| Crystal | System | Method | Remark | Isotropic ²⁹Si hyperfine coupling a [MHz] | Axial ²⁹Si hyperfine coupling b (A∥ = a + 2b) [MHz] |
|---|---|---|---|---|---|
| Si (silicon) | yttrium in an interstitial position (Y_i), charge +2, spin 1/2, about C3v symmetry, nucleus: Si with 4 Si at 2.31 to 2.35 Å, 4.86 Å from the atom with the most spin | HSE06 | the isotropic part lacks core polarization | -14.7 | 0.15 |